GaRu3Nb2 (Cmmm, #65); r²SCAN; unscreened plasma energy of free electrons 3.54 eV; least unscreened plasma energy over polarisations 1.81 eV; lowest plasmon 13.24 eV; sunlight absorbed by an opaque piece 43 %; daylight through a 10 nm film 12 %; width of hyperbolic range 0.00 eV
Rh9Nb2Ti (P4/mmm, #123); r²SCAN; unscreened plasma energy of free electrons 5.56 eV; least unscreened plasma energy over polarisations 5.20 eV; lowest plasmon 9.63 eV; sunlight absorbed by an opaque piece 35 %; daylight through a 10 nm film 9 %; width of hyperbolic range 0.00 eV
Mg8In2Ga3 (Cmmm); r²SCAN; unscreened plasma energy of free electrons 4.82 eV; least unscreened plasma energy over polarisations 4.53 eV; lowest plasmon 11.75 eV; plasmonic quality −ε1/ε2 at 633 nm 0.38; sunlight absorbed by an opaque piece 31 %; daylight through a 10 nm film 15 %
La2MgSnC (P4/mmm); r²SCAN; unscreened plasma energy of free electrons 1.70 eV; lowest plasmon 12.38 eV; sunlight absorbed by an opaque piece 54 %; daylight through a 10 nm film 30 %; width of hyperbolic range 0.00 eV; mean interband ε2 from 800 to 2500 nm 19
Rh3PaH (Pm-3m, #221); r²SCAN; unscreened plasma energy of free electrons 4.71 eV; lowest plasmon 11.42 eV; sunlight absorbed by an opaque piece 50 %; daylight through a 10 nm film 29 %; mean interband ε2 from 800 to 2500 nm 20
NbTa14Hf (Cmmm, #65); r²SCAN; unscreened plasma energy of free electrons 6.55 eV; least unscreened plasma energy over polarisations 6.04 eV; lowest plasmon 21.47 eV; plasmonic quality −ε1/ε2 at 633 nm 0.92; sunlight absorbed by an opaque piece 31 %; daylight through a 10 nm film 47 %
IrZrMg (Pnma, #62); r²SCAN; unscreened plasma energy of free electrons 3.95 eV; least unscreened plasma energy over polarisations 3.35 eV; lowest plasmon 14.96 eV; sunlight absorbed by an opaque piece 46 %; daylight through a 10 nm film 24 %; width of hyperbolic range 0.00 eV
Zn3Rh4Ge (R-3m, #166); r²SCAN; unscreened plasma energy of free electrons 5.59 eV; least unscreened plasma energy over polarisations 5.41 eV; lowest plasmon 19.15 eV; sunlight absorbed by an opaque piece 43 %; daylight through a 10 nm film 25 %; width of hyperbolic range 0.00 eV